bixbyite scandium sesquioxide, sodium hopping between interstitial positions, singly positive
functional: RPA+ on HSE06's orbitals
remark: this method missed its lab check
migration barrier (in all three dimensions): 1.63 eV

Mn4GaAlC2 (P-6m2), (10-10) surface, ending in Ga (out of Mn2Ga) over 2 Mn (out of Mn2Al) and 2 C
functional: r²SCAN
work function: 4.36 eV

zincblende cadmium(II) telluride, phosphorus–arsenic defect pair (P_Te–As_Te)
functional: HSE06
binding energy (positive if they attract) (As_Te(-1) + P_Te(-1) → As_Te–P_Te(-2)): -0.31 eV

c-elemental silicon, nitrogen–aluminum defect pair (N_Si–Al_Si)
functional: HSE06
remark: at or just beyond a band edge in HSE06
transition level above valence band (-1/-2): 1.19 eV
transition level below conduction band (-1/-2): -0.05 eV